Computed values

| formula | space group | theory | remark | calculated band gap with spin-orbit coupling [eV] |
|---|---|---|---|---|
| Th2PaN3 | C2/m | DFT-HSE06 | - | 0.00 |
| Ni5SiTe2 | #139 | DFT-HSE06 | - | 0.00 |
| TmCuSb2 | P4/nmm | DFT-r2SCAN | 4f levels left out | 0.00 |
| intermetallic Y5PtIn2 | #55 | DFT-r2SCAN | - | 0.00 |
| intermetallic La4Zn3Bi8 | #121 | r2SCAN+rVV10 | - | 0.00 |
| AgBi2TeO8 | #12 | DFT-r2SCAN | - | 0.00 |
| V4Ru4Pt5 | I4/m | DFT-r2SCAN | - | 0.00 |
| intermetallic Ta6MoOs | #139 | DFT-r2SCAN | - | 0.00 |
| intermetallic HfNb2 | #139 | DFT-r2SCAN | - | 0.00 |
| Y3SbSe2 | #164 | DFT-HSE06 | - | 0.00 |
| Au2Zn4Ga | C2/m | DFT-r2SCAN | - | 0.00 |
| Sr2YPt4Sn3 | P-4m2 | DFT-r2SCAN | - | 0.00 |
| tin bismuth arsenide Sn3Bi2As6 | #160 | DFT-HSE06 | - | 0.00 |
| intermetallic Hf3ZnAl2 | #123 | DFT-r2SCAN | - | 0.00 |
| CoNi6Pt | P-6m2 | DFT-r2SCAN | - | 0.00 |
| lanthanum gallium iodide La3GaI3 | #214 | r2SCAN+rVV10 | - | 0.00 |
| InBi | P63/m | r2SCAN+rVV10 | - | 0.00 |
| Cd5GeBr12 | #12 | DFT-HSE06 | - | 3.36 |
| Ba2LaAu | P4mm | DFT-r2SCAN | - | 0.00 |
| intermetallic MgIr7 | #225 | DFT-r2SCAN | - | 0.00 |
| intermetallic Sc6PdPt5 | #65 | DFT-r2SCAN | - | 0.00 |
| palladium indium sulfide Pd8In2S | #71 | DFT-HSE06 | - | 0.00 |
| lanthanum platinum gallium antimonide La2Pt4GaSb3 | #115 | DFT-HSE06 | - | 0.00 |
| lead zirconium titanium oxide Pb4Zr3TiO12 | #1 | DFT-HSE06 | - | 3.70 |
| IrSn3Ge | C2/m | DFT-r2SCAN | - | 0.00 |
| intermetallic YHf2Ga9 | #123 | DFT-r2SCAN | - | 0.00 |
| intermetallic ScHfCo2 | #225 | DFT-r2SCAN | - | 0.00 |
| intermetallic Ti5In2Sn | #139 | DFT-r2SCAN | - | 0.00 |
| intermetallic Fe2RhPt5 | #55 | DFT-r2SCAN | - | 0.00 |
| sodium nickel osmium oxide Na3NiOs2O9 | #164 | r2SCAN+U | - | 0.00 |
| intermetallic HfZrPd2 | #123 | DFT-r2SCAN | - | 0.00 |
| palladium platinum germanide Pd3PtGe4 | #6 | DFT-r2SCAN | - | 0.00 |